DFT results

We ran r2SCAN on polar o-ZrO2 co-doped on the cation sublattice with Ge (6.25%) and Sn (6.25%) (all stresses relaxed to zero, one SQS model Zr28Ge2Sn2O64, homogeneous (not domain-wall) switching with polar and spacer layers swapped) (remark: the same calculation in r2SCAN+rVV10 missed its lab check; real films switch at far lower fields) and found that its intrinsic coercive field from the path's steepest slope (forward) is 3.0 MV/cm and its intrinsic coercive field from the path's steepest slope (backward) is 3.4 MV/cm.
We ran PBEsol on polar orthorhombic (Pca21) HfO2 with Gd on 6.25% of the cation sites and compensating vacancies on 1.56% of the O sites ((001) film at +2% biaxial strain, one quasi-random Hf30Gd2O63 cell, uniform polarization reversal with oxygen crossing the cation planes, through Pbcm) (remark: the same calculation in r2SCAN+rVV10 missed its lab check; real films switch at far lower fields) and found that its intrinsic coercive field from the path's steepest slope (forward) is 17.3 MV/cm and its intrinsic coercive field from the path's steepest slope (backward) is 17.1 MV/cm.
We ran r2SCAN on Pca2₁ Hf0.5Zr0.5O2:C (1.56% anion-site substitution, 1.56% of O sites vacant for charge compensation) (0 GPa, one Hf16Zr16CO62 quasirandom supercell, spatially uniform +P to −P switching, tetragonal pathway) (remark: the same calculation in r2SCAN+rVV10 missed its lab check; real films switch at far lower fields) and found that its intrinsic coercive field from the path's steepest slope (forward) is 10.3 MV/cm and its intrinsic coercive field from the path's steepest slope (backward) is 8.6 MV/cm.
We ran r2SCAN on wurtzite GaN alloyed with Ca and Zr at 8.33% and 8.33% of the cation sites, respectively ((0001) thin film, in-plane biaxial strain 0%, one Ga40Ca4Zr4N48 quasirandom supercell, homogeneous ferroelectric switching along the path through the planar h-BN-like configuration) (remark: the same calculation in r2SCAN+rVV10 missed its lab check; real films switch at far lower fields) and found that its intrinsic coercive field from the path's steepest slope (forward) is 34.9 MV/cm and its intrinsic coercive field from the path's steepest slope (backward) is 34.0 MV/cm.
When wurtzite Al0.75Sc0.25N with Be on 8.33% of the cation sites and O on 8.33% of the anion sites (stress-free, one quasi-random Al32Sc12Be4N44O4 cell, uniform polarization reversal through the layered hexagonal structure) is calculated with PBEsol (remark: the same calculation in r2SCAN+rVV10 missed its lab check; real films switch at far lower fields), the intrinsic coercive field from the path's steepest slope (forward) is 12.3 MV/cm and the intrinsic coercive field from the path's steepest slope (backward) is 11.8 MV/cm.
We ran r²SCAN+rVV10 on Al-doped wurtzite Zn0.67Mg0.33O with Al on 4.17% of cation sites and charge-compensating vacancies on 2.08% of cation sites (stress-free, single Zn29Mg16Al2O48 special quasirandom structure, collective polarization reversal through the hexagonal-BN-like intermediate) (remark: this method missed its lab check; real films switch at far lower fields) and found that its intrinsic coercive field from the path's steepest slope (forward) is 11.2 MV/cm and its intrinsic coercive field from the path's steepest slope (backward) is 9.6 MV/cm.
We ran r²SCAN+rVV10 on polar o-HfO2 co-doped on the cation sublattice with Y (3.12%) and V (3.12%) (0 GPa, one Hf30YVO64 quasirandom supercell, spatially uniform +P to −P switching, tetragonal pathway) (remark: this method missed its lab check; the tetragonal structure is distorted; real films switch at far lower fields) and found that its intrinsic coercive field from the path's steepest slope (forward) is 17.9 MV/cm and its intrinsic coercive field from the path's steepest slope (backward) is 15.1 MV/cm.
We ran PBEsol on Zr-doped wurtzite AlN with Zr on 6.25% of cation sites and charge-compensating vacancies on 2.08% of cation sites ((0001) thin film, in-plane biaxial strain -2%, one Al44Zr3N48 quasirandom supercell, homogeneous ferroelectric switching along the path through the planar h-BN-like configuration) (remark: the same calculation in r2SCAN+rVV10 missed its lab check; real films switch at far lower fields) and found that its intrinsic coercive field from the path's steepest slope (forward) is 35.4 MV/cm and its intrinsic coercive field from the path's steepest slope (backward) is 35.4 MV/cm.
We ran r²SCAN+rVV10 on polar orthorhombic (Pca21) Hf0.5Zr0.5O2 with Sr on 3.12% of the cation sites and compensating vacancies on 1.56% of the O sites ((001) film at -3% biaxial strain, one quasi-random Zr16Hf15SrO63 cell, uniform polarization reversal through the tetragonal structure) (remark: this method missed its lab check; real films switch at far lower fields) and found that its intrinsic coercive field from the path's steepest slope (forward) is 11.6 MV/cm and its intrinsic coercive field from the path's steepest slope (backward) is 6.3 MV/cm.
When wurtzite AlN alloyed with Li and P at 12.5% and 12.5% of the cation sites, respectively (stress-free, single Al36Li6P6N48 special quasirandom structure, collective polarization reversal through the hexagonal-BN-like intermediate) is calculated with LDA (remark: the same calculation in r2SCAN+rVV10 missed its lab check; real films switch at far lower fields), the intrinsic coercive field from the path's steepest slope (forward) is 16.7 MV/cm and the intrinsic coercive field from the path's steepest slope (backward) is 26.4 MV/cm.
When polar o-HfO2 co-doped on the cation sublattice with Al (6.25%) and Nb (6.25%) ((001) film with εxx = εyy = 0% in the film plane, one Hf28Al2Nb2O64 SQS supercell, homogeneous reversal, former spacer layers carrying the polarization afterwards and former polar layers acting as spacers) is calculated with r2SCAN (remark: the same calculation in r2SCAN+rVV10 missed its lab check; real films switch at far lower fields), the intrinsic coercive field from the path's steepest slope (forward) is 22.4 MV/cm and the intrinsic coercive field from the path's steepest slope (backward) is 20.2 MV/cm.
We ran PBEsol on polar o-Hf0.5Zr0.5O2 co-doped on the cation sublattice with Sr (6.25%) and W (6.25%) (0 GPa, one Hf14Zr14Sr2W2O64 quasirandom supercell, spatially uniform +P to −P switching, tetragonal pathway) (remark: the same calculation in r2SCAN+rVV10 missed its lab check; real films switch at far lower fields) and found that its intrinsic coercive field from the path's steepest slope (forward) is 7.2 MV/cm and its intrinsic coercive field from the path's steepest slope (backward) is 8.0 MV/cm.
When polar orthorhombic (Pca21) ZrO2 with Sc on 12.5% of the cation sites and compensating vacancies on 3.12% of the O sites ((001) film at +2% biaxial strain, one quasi-random Zr28Sc4O62 cell, uniform polarization reversal with oxygen crossing the cation planes, through Pbcm) is calculated with r2SCAN (remark: the same calculation in r2SCAN+rVV10 missed its lab check; the polar phase is strongly distorted; real films switch at far lower fields), the intrinsic coercive field from the path's steepest slope (forward) is 17.3 MV/cm and the intrinsic coercive field from the path's steepest slope (backward) is 17.7 MV/cm.
We ran PBEsol on wurtzite GaN alloyed with Zn and Ge at 16.7% and 16.7% of the cation sites, respectively (stress-free, single Ga32Zn8Ge8N48 special quasirandom structure, collective polarization reversal through the hexagonal-BN-like intermediate) (remark: the same calculation in r2SCAN+rVV10 missed its lab check; real films switch at far lower fields) and found that its intrinsic coercive field from the path's steepest slope (forward) is 38.6 MV/cm and its intrinsic coercive field from the path's steepest slope (backward) is 38.3 MV/cm.
We ran r2SCAN on polar o-Hf0.5Zr0.5O2 co-doped on the cation sublattice with Zn (6.25%) and W (6.25%) (0 GPa, one Hf14Zr14Zn2W2O64 quasirandom supercell, spatially uniform +P to −P switching, tetragonal pathway) (remark: the same calculation in r2SCAN+rVV10 missed its lab check; real films switch at far lower fields) and found that its intrinsic coercive field from the path's steepest slope (forward) is 9.3 MV/cm and its intrinsic coercive field from the path's steepest slope (backward) is 12.1 MV/cm.
We ran r2SCAN on polar orthorhombic (Pca21) HfO2 with Er on 6.25% of the cation sites and compensating vacancies on 1.56% of the O sites (Hf30Er2O63 SQS (one configuration), (111) film strained biaxially by -2%, collective polarization reversal, o-t-o path) (remark: the same calculation in r2SCAN+rVV10 missed its lab check; real films switch at far lower fields) and found that its intrinsic coercive field from the path's steepest slope (forward) is 12.1 MV/cm and its intrinsic coercive field from the path's steepest slope (backward) is 10.9 MV/cm.
We ran r²SCAN+rVV10 on polar o-Hf0.5Zr0.5O2 co-doped on the cation sublattice with Ba (3.12%) and W (3.12%) (all stresses relaxed to zero, one SQS model Hf15Zr15BaWO64, homogeneous (not domain-wall) switching with polar and spacer layers swapped) (remark: this method missed its lab check; real films switch at far lower fields) and found that its intrinsic coercive field from the path's steepest slope (forward) is 9.6 MV/cm and its intrinsic coercive field from the path's steepest slope (backward) is 9.4 MV/cm.
We ran r²SCAN+rVV10 on wurtzite AlN:Mg,Hf (12.5 cation% Mg, 12.5 cation% Hf, substituted only in every second basal plane) (stress-free Al36Mg6Hf6N48 supercell, coherent polarization reversal via the layered hexagonal structure) (remark: this method missed its lab check; real films switch at far lower fields) and found that its intrinsic coercive field from the path's steepest slope (forward) is 22.3 MV/cm and its intrinsic coercive field from the path's steepest slope (backward) is 22.3 MV/cm.
When the polar Pca2₁ phase of ZrO2 with 3.12 cat.% Y and H on 1.56% of anion sites (0 GPa, one Zr31YO63H quasirandom supercell, spatially uniform +P to −P switching, tetragonal pathway) is calculated with r²SCAN+rVV10 (remark: this method missed its lab check; real films switch at far lower fields), the intrinsic coercive field from the path's steepest slope (forward) is 9.8 MV/cm and the intrinsic coercive field from the path's steepest slope (backward) is 9.4 MV/cm.
When polar orthorhombic (Pca21) ZrO2 with Mg on 3.12% of the cation sites and W on 3.12% of the cation sites (stress-free, one quasi-random Zr30MgWO64 cell, uniform polarization reversal with oxygen crossing the cation planes, through Pbcm) is calculated with LDA (remark: the same calculation in r2SCAN+rVV10 missed its lab check; real films switch at far lower fields), the intrinsic coercive field from the path's steepest slope (forward) is 14.5 MV/cm and the intrinsic coercive field from the path's steepest slope (backward) is 14.5 MV/cm.
When oxygen-deficient ferroelectric o-phase Hf0.5Zr0.5O2 (Pca2_1), uncompensated, O-site vacancy fraction 3.12% (Hf16Zr16O62 SQS (one configuration), (111) film strained biaxially by +2%, collective polarization reversal, o-t-o path) is calculated with PBEsol (remark: the same calculation in r2SCAN+rVV10 missed its lab check; the tetragonal structure is distorted; real films switch at far lower fields), the intrinsic coercive field from the path's steepest slope (forward) is 12.7 MV/cm and the intrinsic coercive field from the path's steepest slope (backward) is 14.0 MV/cm.
We ran PBEsol on polar orthorhombic (Pca21) HfO2 with Sc on 12.5% of the cation sites and compensating vacancies on 3.12% of the O sites (Hf28Sc4O62 SQS (one configuration), (111) film strained biaxially by 0%, collective polarization reversal, o-t-o path) (remark: the same calculation in r2SCAN+rVV10 missed its lab check; the tetragonal structure is distorted; real films switch at far lower fields) and found that its intrinsic coercive field from the path's steepest slope (forward) is 16.2 MV/cm and its intrinsic coercive field from the path's steepest slope (backward) is 7.9 MV/cm.
When polar orthorhombic (Pca21) ZrO2 with La on 6.25% of the cation sites and Mo on 3.12% of the cation sites (stress-free, one quasi-random Zr29La2MoO64 cell, uniform polarization reversal with oxygen crossing the cation planes, through Pbcm) is calculated with r²SCAN+rVV10 (remark: this method missed its lab check; real films switch at far lower fields), the intrinsic coercive field from the path's steepest slope (forward) is 13.4 MV/cm and the intrinsic coercive field from the path's steepest slope (backward) is 13.2 MV/cm.
We ran r2SCAN on polar orthorhombic (Pca21) HfO2 with Sr on 3.12% of the cation sites and compensating vacancies on 1.56% of the O sites ((001) film with εxx = εyy = +2% in the film plane, one Hf31SrO63 SQS supercell, homogeneous reversal, former spacer layers carrying the polarization afterwards and former polar layers acting as spacers) (remark: the same calculation in r2SCAN+rVV10 missed its lab check; real films switch at far lower fields) and found that its intrinsic coercive field from the path's steepest slope (forward) is 22.1 MV/cm and its intrinsic coercive field from the path's steepest slope (backward) is 13.2 MV/cm.
We ran r2SCAN on polar o-phase ZrO2 (Pca2_1) doped with Sc on 6.25% of cation sites, with 1.56% of the O sites vacant for charge compensation and a further 3.12% vacant uncompensated (0 GPa, one Zr30Sc2O61 quasirandom supercell, spatially uniform +P to −P switching, tetragonal pathway) (remark: the same calculation in r2SCAN+rVV10 missed its lab check; probably an upper bound; real films switch at far lower fields) and found that its intrinsic coercive field from the path's steepest slope (forward) is 7.1 MV/cm and its intrinsic coercive field from the path's steepest slope (backward) is 6.6 MV/cm.
We ran r2SCAN on polar o-HfO2 co-doped on the cation sublattice with Ca (3.12%) and Ta (6.25%) (0 GPa, one Hf29Ta2CaO64 quasirandom supercell, spatially uniform +P to −P switching, tetragonal pathway) (remark: the same calculation in r2SCAN+rVV10 missed its lab check; real films switch at far lower fields) and found that its intrinsic coercive field from the path's steepest slope (forward) is 16.4 MV/cm and its intrinsic coercive field from the path's steepest slope (backward) is 16.2 MV/cm.
When oxygen-deficient ferroelectric o-phase ZrO2 (Pca2_1), uncompensated, O-site vacancy fraction 1.56% ((111) film strained -2% biaxially, Zr32O63 model cell, O migrating across the cation planes during uniform switching via Pbcm) is calculated with r²SCAN+rVV10 (remark: this method missed its lab check; real films switch at far lower fields), the intrinsic coercive field from the path's steepest slope (forward) is 12.1 MV/cm and the intrinsic coercive field from the path's steepest slope (backward) is 12.1 MV/cm.
When polar orthorhombic (Pca21) HfO2 with Sc on 6.25% of the cation sites and compensating vacancies on 1.56% of the O sites ((111) film at -1% biaxial strain, one quasi-random Hf30Sc2O63 cell, uniform polarization reversal with oxygen crossing the cation planes, through Pbcm) is calculated with LDA (remark: the same calculation in r2SCAN+rVV10 missed its lab check; real films switch at far lower fields), the intrinsic coercive field from the path's steepest slope (forward) is 20.8 MV/cm and the intrinsic coercive field from the path's steepest slope (backward) is 20.9 MV/cm.
When polar orthorhombic (Pca21) ZrO2 with Ca on 6.25% of the cation sites and compensating vacancies on 3.12% of the O sites ((001) film with εxx = εyy = +2% in the film plane, one Zr30Ca2O62 SQS supercell, homogeneous reversal, former spacer layers carrying the polarization afterwards and former polar layers acting as spacers) is calculated with PBEsol (remark: the same calculation in r2SCAN+rVV10 missed its lab check; the polar phase is strongly distorted; real films switch at far lower fields), the intrinsic coercive field from the path's steepest slope (forward) is 4.2 MV/cm and the intrinsic coercive field from the path's steepest slope (backward) is 2.0 MV/cm.
We ran LDA on wurtzite AlN alloyed with Ca and Sn at 25% and 25% of the cation sites, respectively (stress-free, single Al24Ca12Sn12N48 special quasirandom structure, collective polarization reversal through the hexagonal-BN-like intermediate) (remark: the same calculation in r2SCAN+rVV10 missed its lab check; real films switch at far lower fields) and found that its intrinsic coercive field from the path's steepest slope (forward) is 20.8 MV/cm and its intrinsic coercive field from the path's steepest slope (backward) is 18.0 MV/cm.
We ran r2SCAN on polar orthorhombic (Pca21) Hf0.5Zr0.5O2 with Sn on 6.25% of the cation sites ((111) film at +2% biaxial strain, one quasi-random Hf15Zr15Sn2O64 cell, uniform polarization reversal through the tetragonal structure) (remark: the same calculation in r2SCAN+rVV10 missed its lab check; real films switch at far lower fields) and found that its intrinsic coercive field from the path's steepest slope (forward) is 9.8 MV/cm and its intrinsic coercive field from the path's steepest slope (backward) is 9.9 MV/cm.
When polar orthorhombic (Pca21) HfO2 with La on 6.25% of the cation sites and compensating vacancies on 1.56% of the O sites ((111) film at -3% biaxial strain, one quasi-random Hf30La2O63 cell, uniform polarization reversal with the polar and spacer layers swapping roles) is calculated with LDA (remark: the same calculation in r2SCAN+rVV10 missed its lab check; real films switch at far lower fields), the intrinsic coercive field from the path's steepest slope (forward) is 9.1 MV/cm and the intrinsic coercive field from the path's steepest slope (backward) is 6.6 MV/cm.